1. SnSi5Ge6 (#25), +0.75% strain applied along the [010] axis: GFN1-xTB (tight binding) cell volume per atom 23.9 A^3/atom